DFT results

When the trigonal Mg2HgO3(10-13) surface (P-3m1, no. 164) is calculated with r2SCAN, the E_surf is 0.83 J m-2. We ran r2SCAN on LuCoO3 perovskite and found that its G-modulus is 114 GPa and its Young's modulus is 294 GPa. When the tetragonal LiZn3Se4(1 1 4) surface (I-42m, no. 121) is calculated with r²SCAN+rVV10, the E_surf is 0.34 J m-2. We ran HSE06 on Cu4MnSe4 (I-42m) (temperature: 300) (remark: without scattering by electrons or spins, k-mesh untested; metallic, and in good metals electrons carry most of the heat; the lattice part leaves out scattering by electrons, so may be too high) and found that its largest principal value of the lattice thermal conductivity tensor at 300 K (HSE06, phonon BTE) is 2.31 W/(m K), its κL,avg (300 K, isotopically pure, BTE, HSE06) is 2.21 W/(m K), its κL along a at 300 K (HSE06, BTE) is 2.31 W/(m K), its BTE-calculated LTC along the b axis at 300 K using HSE06 is 2.31 W/(m K) and its HSE06 lattice thermal conductivity κ_lat in the c direction at 300 K from the phonon Boltzmann equation is 1.99 W/(m K). When trigonal LaRhTeO6 (P-31c, no. 163) is calculated with AMSET without the carriers' screening of phonons (r²SCAN's bands fitted to HSE06's, with spin-orbit coupling), the μe (AMSET, 600 K) is 1 cm² V⁻¹ s⁻¹, the (S²σ)_max (n-type, T = 600 K, AMSET) is 2.5 μW/(cm K²), the S (AMSET, ne = 10¹⁹ cm⁻³, T = 600 K) is -560 μV K⁻¹, the zT_max (n-type, 600 K, assumed κ_lat) is 0.15, the second-best-axis μn at 600 K computed with AMSET is 1 cm² V⁻¹ s⁻¹ and the polar optical phonon scattering rate of electrons in the pure crystal at 600 K is 534.2 per ps. We ran r2SCAN on the orthorhombic HfPt3(0 2 1) surface (Pmmn, no. 59) and found that its E_surf is 2.06 J m-2. We ran r2SCAN on the (110) surface of Mg2ZrSn (P4/mmm) and found that its E_surf is 1.23 J m-2. When the orthorhombic LaMg4Ni(2 1 0) surface (Pmma, no. 51) (spin-unpolarized) is calculated with r2SCAN, the E_surf is 0.94 J m-2. We ran r2SCAN on the tetragonal Ta2Be(1 1 2) surface (I4/mcm, no. 140) and found that its E_surf is 3.03 J m-2. We ran r2SCAN on hexagonal ZnTe (P6_3mc, no. 186) and found that its LTC in the direction of easiest heat flow at 300 K from the phonon Boltzmann equation at the r2SCAN level is 16.20 W/(m K). When the orthorhombic BiScO4(0 0 1) surface (P2_12_12, no. 18) is calculated with r2SCAN, the E_surf is 1.11 J m-2. We ran r2SCAN on VS (P63/mmc) and found that its maximum magnetic moment on an individual atom is 2.22 μB, its μ_0M_s is 0.00 T and its energy change from FM to the most stable non-FM ordering is -354 meV per magnetic atom. We ran r²SCANh on P2-NaCoO2 and found that its ΔHf is -1.62 eV atom⁻¹. We ran r2SCAN on DyCu3S3 (R-3) and found that its bulk modulus K is 85 GPa. When BaTbSb (I4/mmm) is calculated with r2SCAN, the volume per atom is 36.4 Å³/atom. We ran r²SCAN+U on the monoclinic SrLaMnSbO6(0 1 0) surface (Pc, no. 7) and found that its valence band maximum below the vacuum level is 4.92 eV. We ran HSE06 on orthorhombic MgZn2Se3 (Cmc2_1, no. 36) and found that its calculated energy band gap is 2.93 eV. When orthorhombic Sr2Mn2O5 (Pbam, no. 55) is calculated with HSE06, the HSE06 BTE mean free path Λ50 at 50% thermal conductivity accumulation at 300 K is 17.9 nm, the four-phonon scattering fraction for heat-carrying phonons at 300 K (BTE, HSE06) is 8.1 % and the bulk-normalised phonon thermal conductivity κph/κph,bulk at grain size d = 50 nm and T = 300 K (HSE06) is 69.4 %. When rhombohedral BaSrBiSbO6 (R3, no. 146) is calculated with r2SCAN, the mass per unit volume is 7.06 g/cm³, the energy above the convex hull of competing phases is 20 meV per atom and the cohesive energy is 4.77 eV atom⁻¹. When orthorhombic Mg2CdZn2Se5 (Imm2, no. 44) is calculated with r²SCAN+rVV10, the net magnetic moment μ is 0.00 Bohr magnetons per atom. When monoclinic SnPN3 (P2_1, no. 4) is calculated with HSE06, the κL along a at 300 K (HSE06, BTE) is 11.32 W/(m K), the BTE-calculated LTC along the b axis at 300 K using HSE06 is 15.71 W/(m K), the HSE06 lattice thermal conductivity κ_lat in the c direction at 300 K from the phonon Boltzmann equation is 12.05 W/(m K), the HSE06 BTE mean free path Λ50 at 50% thermal conductivity accumulation at 300 K is 175.2 nm, the κL,avg (300 K, isotopically pure, BTE, HSE06) is 13.72 W/(m K) and the four-phonon scattering fraction for heat-carrying phonons at 300 K (BTE, HSE06) is 9.2 %. We ran r²SCAN+rVV10 on stillwellite-type PrGeBO5 (P3_1, no. 144) (remark: 4f moments left out) and found that its net magnetic moment μ is 0.00 Bohr magnetons per atom. We ran r2SCAN on orthorhombic LaY2Co (Pnma, no. 62) and found that its mass per unit volume is 5.70 g/cm³, its energy above the convex hull of competing phases is 13 meV per atom, its cohesive energy is 4.27 eV atom⁻¹ and its DOS at the Fermi level is 0.72 per eV per atom. When tetragonal HgBeSi2N4 (I-4, no. 82) is calculated with r2SCAN, the net magnetic moment μ is 0.00 Bohr magnetons per atom.